Crystal  Space group  Theory  Remark  Total energy with respect to the Pbcn structure [meV per atom]
CSe2  P-3m1  GAM  doubtful: it includes the strain energy of another functional's geometry  1139